Computed values

a collision-limit estimate on CCSD(T)//PBE0-D3(BJ) predicts that the gas-phase reaction WOCl4(py) → WOCl4 + pyridine (py: pyridine) (remark: not checked against measurements) has a log10 of the upper limit to the high-pressure-limit rate constant (s⁻¹) at 200 °C of 7.3, a log10 of the upper limit to the high-pressure-limit rate constant (s⁻¹) at 300 °C of 9.3 and a log10 of the upper limit to the high-pressure-limit rate constant (s⁻¹) at 400 °C of 10.7.